Q: What does r²SCAN+U shifted to the HSE06 gap give for UScLi4O6 (C2)?
A: The refractive index at long wavelengths is 1.92, the electronic permittivity is 3.69, the refractive index at 589 nm is 1.96, the birefringence at long wavelengths is 0.108, the birefringence at 589 nm is 0.117 and the Abbe number is 37.

Task: estimate the r2SCAN meta-GGA result for RhNi3Ti4 (R-3m).
Answer: plasma frequency 3.44 eV, rms Fermi velocity 2.38 ×10⁵ m/s, resistivity times mean free path 10.9 ×10⁻¹⁶ Ω m², lowest plasma frequency 3.40 eV, highest plasma frequency 3.45 eV and resistivity times mean free path along best axis 10.7 ×10⁻¹⁶ Ω m²

Task: estimate the r2SCAN meta-GGA result for YCo3H2 (R-3m).
Answer: electrons per atom (filled shells, Y 4d) 2.3, band centre from the Fermi level (filled shells, Y 4d) -3.26 eV, electrons per atom (filled shells, Co 3d) 7.8, band centre from the Fermi level (filled shells, Co 3d) -2.55 eV, electrons per atom (filled shells, H 1s) 1.2 and band centre from the Fermi level (filled shells, H 1s) -6.52 eV

Task: estimate the r2SCAN meta-GGA result for Cu2Pt2La3Si4 (Immm).
Answer: mean interband ε2 from 800 to 2500 nm 30

Q: What does r²SCAN+rVV10 give for the Mössbauer signal from 99Ru nuclei in RuRb2CsCl6 (R-3m)?
A: The mean isomer shift against Ru metal is -0.65 mm/s.

Task: estimate the r2SCAN meta-GGA result for Ga5Pd5Ca2 (Pmmm).
Answer: shear modulus 39.5 GPa, Young's modulus 105 GPa, Poisson ratio 0.33, density 7.49 g/cm³, hydrostatic bulk modulus 102 GPa and universal anisotropy index 0.19

Task: estimate the r2SCAN meta-GGA result for InZr4Ge7 (I-4m2).
Answer: unscreened plasma energy of free electrons 2.81 eV, least unscreened plasma energy over polarisations 1.86 eV, lowest plasmon 17.15 eV, sunlight absorbed by an opaque piece 42 %, daylight through a 10 nm film 15 % and width of hyperbolic range 0.00 eV

Q: What does r2SCAN meta-GGA give for CuPt2La2 (C2/m)?
A: The states at the Fermi level is 0.53 per eV per atom.

Task: estimate the r2SCAN meta-GGA result for LaCaSi3 (Cmcm).
Answer: resistivity times mean free path along worst axis 40.0 ×10⁻¹⁶ Ω m²

Task: estimate the r²SCAN+U+rVV10 result for V8MgO20 (Pm).
Answer: magnetic moment 0.07 μB per atom

Q: What does HSE06 hybrid DFT give for NH4At2 (P42/nmc)?
A: The calculated band gap is 0.00 eV.

Q: What does r2SCAN meta-GGA give for Pd2La2SbP (P-6m2)?
A: The mean interband ε2 from 800 to 2500 nm is 8.1.

Task: estimate the r²SCAN+U+rVV10 result for HgCu2Br6 (C2/c).
Answer: mean Bader basin volume (Cu) 13.5 Å³, mean Bader basin volume (Hg) 24.7 Å³ and mean Bader basin volume (Br) 33.1 Å³

Q: What does HSE06 hybrid DFT give for C6H4N2O2S3 (P21/c)?
A: The calculated band gap is 4.10 eV.

Task: estimate the r2SCAN meta-GGA result for Co3SrAs2 (P-1).
Answer: magnetic moment 0.00 μB per atom

Task: estimate the r²SCAN with spin–orbit coupling result for NiCrSb2 (P-3m1).
Answer: magnetic anisotropy constant -0.61 MJ/m³ and magnetic anisotropy energy -0.30 meV per magnetic atom